DFT results

Compound & Symmetry & Case & Method & Calculated VBM–CBM gap [eV] & expt. \\
\hline
Al1 Ga1 N4 Y2 & P2/m & keeping the Y$_2$ScAlN$_4$ lattice & PBE0 & 2.97 & - \\
Hf$_3$AlC$_2$ MAX phase & - & - & DFT (PBEsol) & 0.00 & - \\
bcc Sn & Im$\bar{3}$m & at p = 0.5 GPa & PW91 & 0.00 & Sn (α, Fd-3m) at ambient pressure: band gap = 0.0 eV (0 K) \\
HfZr3O8 & P-4m2 & - & HSE06@PBE & 6.19 & - \\